DFT results

w-GaN(0001) capacitor with NbO2-terminated SrNbO3(001) electrodes under short-circuit boundary conditions, 8 cation planes thick, cubic perovskite SrNbO3 strained to fit the film, single domain, planes counted from the interface that the polarization points away from
functional: r²SCAN+rVV10
remark: not checked against measurements; an interface reacted
average Bader charge of the cations in cation plane 1: 1.59 e
average Bader charge of the cations in cation plane 2: 1.62 e
average Bader charge of the cations in cation plane 3: 1.62 e
average Bader charge of the cations in cation plane 4: 1.62 e
average Bader charge of the cations in cation plane 5: 1.62 e
average Bader charge of the cations in cation plane 6: 1.62 e

RuAl(001)/PbTiO3(001)/RuAl(001) capacitor (P4mm film, Ru-terminated electrodes) under short-circuit boundary conditions, 16 cation planes thick, ending in TiO2 below and PbO above, CsCl-type RuAl strained to fit the film, abrupt single-domain model, polarized away from the top interface, planes counted from the interface that the polarization points away from
functional: r²SCAN+rVV10
remark: not checked against measurements; the electrode is strained by up to 8.0%
average Bader charge of the cations in cation plane 1: 1.32 e
average Bader charge of the cations in cation plane 2: 2.28 e
average Bader charge of the cations in cation plane 3: 1.43 e
average Bader charge of the cations in cation plane 4: 2.29 e
average Bader charge of the cations in cation plane 5: 1.43 e
average Bader charge of the cations in cation plane 6: 2.29 e

a shorted capacitor of polar (Pca21) HfO2 (001) between IrAl(110) electrodes, 8 cation planes thick, CsCl-type IrAl strained to fit the film, abrupt single-domain model, polarization counted from cubic fluorite, polarized from bottom to top, with one O moved from the film's outermost layer into the electrode at the bottom interface, one per 79 Å², neutral cell, planes counted from the interface that the polarization points away from
functional: r²SCAN+rVV10
remark: not checked against measurements
average Bader charge of the cations in cation plane 1: 2.50 e
average Bader charge of the cations in cation plane 2: 2.66 e
average Bader charge of the cations in cation plane 3: 2.65 e
average Bader charge of the cations in cation plane 4: 2.65 e
average Bader charge of the cations in cation plane 5: 2.66 e
average Bader charge of the cations in cation plane 6: 2.66 e

T-phase (P4mm) BaTiO3 (001) layer between two grounded Pt (001) contacts, 17 cation monolayers, TiO2 terminal planes, fcc Pt electrodes at the film's in-plane lattice, atomically sharp monodomain model, top-interface terminating cations all swapped for Hf, P↑ (toward the top interface), planes indexed from the bottom
functional: r²SCAN+rVV10
remark: not checked against measurements
average Bader charge of the cations in cation plane 1: 2.18 e
average Bader charge of the cations in cation plane 2: 1.57 e
average Bader charge of the cations in cation plane 3: 2.28 e
average Bader charge of the cations in cation plane 4: 1.56 e
average Bader charge of the cations in cation plane 5: 2.29 e
average Bader charge of the cations in cation plane 6: 1.56 e

a shorted capacitor of polar (Pca21) Hf0.5Zr0.5O2 (001) between O-ended RuO2(100) electrodes, 10 cation planes thick, ordered alloy, rutile RuO2 strained to fit the film, abrupt single-domain model, polarization counted from cubic fluorite, planes counted from the interface that the polarization points away from
functional: r²SCAN+rVV10
remark: not checked against measurements
average Bader charge of the cations in cation plane 1: 2.66 e
average Bader charge of the cations in cation plane 2: 2.67 e
average Bader charge of the cations in cation plane 3: 2.67 e
average Bader charge of the cations in cation plane 4: 2.67 e
average Bader charge of the cations in cation plane 5: 2.67 e
average Bader charge of the cations in cation plane 6: 2.67 e

a shorted capacitor of wurtzite Al0.67Sc0.33N (0001) on Mo(110) and under Ti-ended TiN(111), 8 cation planes thick, ordered alloy with zigzag chains of the rarer cation, bcc Mo and rock-salt TiN strained to fit the film, abrupt single-domain model, polarized toward the top interface, planes counted from the interface that the polarization points away from
functional: r²SCAN+rVV10
remark: not checked against measurements; the top electrode is strained by up to 5.6%
average Bader charge of the cations in cation plane 1: 2.18 e
average Bader charge of the cations in cation plane 2: 2.23 e
average Bader charge of the cations in cation plane 3: 2.23 e
average Bader charge of the cations in cation plane 4: 2.22 e
average Bader charge of the cations in cation plane 5: 2.22 e
average Bader charge of the cations in cation plane 6: 2.22 e

orthorhombic (Pca2_1) HfO2(001) ferroelectric capacitor with O-terminated IrO2(100) electrodes at zero bias, 8 cation planes thick, rutile IrO2 strained to fit the film, abrupt single-domain model, polarization counted from cubic fluorite, polarized from bottom to top, with one O moved from the film's outermost layer into the electrode at the bottom interface, one per 79 Å², neutral cell, planes counted from the interface that the polarization points away from
functional: r²SCAN+rVV10
remark: not checked against measurements; the electrode is strained by up to 5.1%; the film became distorted at an interface
average Bader charge of the cations in cation plane 1: 2.63 e
average Bader charge of the cations in cation plane 2: 2.65 e
average Bader charge of the cations in cation plane 3: 2.66 e
average Bader charge of the cations in cation plane 4: 2.66 e
average Bader charge of the cations in cation plane 5: 2.66 e
average Bader charge of the cations in cation plane 6: 2.65 e

shorted Hf0.5Zr0.5O2-based FeCAP (Pca21 phase, (001) orientation) with Ni(001) electrodes, d = 4 cation planes, ordered cation sublattice, fcc Ni strained to be commensurate with the film, one domain, abrupt junctions, P referred to cubic fluorite and pointing toward higher plane numbers
functional: r²SCAN+rVV10
remark: not checked against measurements
average Bader charge of the cations in cation plane 1: 2.58 e
average Bader charge of the cations in cation plane 2: 2.67 e
average Bader charge of the cations in cation plane 3: 2.67 e
average Bader charge of the cations in cation plane 4: 2.41 e

orthorhombic (Pca2_1) Hf0.5Zr0.5O2(001) ferroelectric capacitor with Nb-terminated NbN(111) electrodes at zero bias, 8 cation planes thick, ordered alloy, rock-salt NbN strained to fit the film, abrupt single-domain model, polarization counted from cubic fluorite, polarized from bottom to top, with one O moved from the film's outermost layer into the electrode at the top interface, one per 79 Å², neutral cell, planes counted from the interface that the polarization points away from
functional: r²SCAN+rVV10
remark: not checked against measurements; an electrode reconstructed
average Bader charge of the cations in cation plane 1: 2.29 e
average Bader charge of the cations in cation plane 2: 2.66 e
average Bader charge of the cations in cation plane 3: 2.67 e
average Bader charge of the cations in cation plane 4: 2.67 e
average Bader charge of the cations in cation plane 5: 2.67 e
average Bader charge of the cations in cation plane 6: 2.67 e

shorted capacitor of wurtzite Al0.67Sc0.33N (0001) on Pt(111) and under W-ended WN(0001), 8 cation planes thick, ordered alloy with zigzag chains of the rarer cation, fcc Pt and NiAs-type WN strained to fit the film, abrupt single-domain model, polarized toward the top interface, planes counted from the interface that the polarization points away from
functional: r²SCAN+rVV10
remark: not checked against measurements
average Bader charge of the cations in cation plane 1: 2.23 e
average Bader charge of the cations in cation plane 2: 2.23 e
average Bader charge of the cations in cation plane 3: 2.23 e
average Bader charge of the cations in cation plane 4: 2.23 e
average Bader charge of the cations in cation plane 5: 2.23 e
average Bader charge of the cations in cation plane 6: 2.23 e

shorted capacitor of polar (Pca21) ZrO2 (001) on Ti-ended TiN(111) and under Mo(110), 8 cation planes thick, rock-salt TiN and bcc Mo strained to fit the film, abrupt single-domain model, polarization counted from cubic fluorite, polarized away from the top interface, planes counted from the interface that the polarization points away from
functional: r²SCAN+rVV10
remark: not checked against measurements
average Bader charge of the cations in cation plane 1: 2.42 e
average Bader charge of the cations in cation plane 2: 2.68 e
average Bader charge of the cations in cation plane 3: 2.68 e
average Bader charge of the cations in cation plane 4: 2.68 e
average Bader charge of the cations in cation plane 5: 2.68 e
average Bader charge of the cations in cation plane 6: 2.68 e

T-phase (P4mm) PbZr0.5Ti0.5O3 (001) layer between two grounded Ir (001) contacts, 17 cation planes thick, ending in (Zr,Ti)O2, ordered alloy, fcc Ir strained to fit the film, abrupt single-domain model, planes counted from the interface that the polarization points away from
functional: r²SCAN+rVV10
remark: not checked against measurements
average Bader charge of the cations in cation plane 1: 2.36 e
average Bader charge of the cations in cation plane 2: 1.41 e
average Bader charge of the cations in cation plane 3: 2.46 e
average Bader charge of the cations in cation plane 4: 1.40 e
average Bader charge of the cations in cation plane 5: 2.46 e
average Bader charge of the cations in cation plane 6: 1.40 e